We ran r2SCAN+rVV10 on a top Sc atom (originally bonded to 5 F) carrying 1 NMe2 (the surface has 1 F fewer) on ScF3(100) at its fivefold site (1.62 nm² cell) (remark: a state may be metastable) and found that its Bader charge of the Sc atom is 2.24 e, its total Bader charge of the ligands is -0.58 e, its outward displacement of the Sc atom is 0.01 Å, its length of the Sc atom's shortest bond to the surface is 2.01 Å and its number of the Sc atom's remaining bonds to the surface is 5.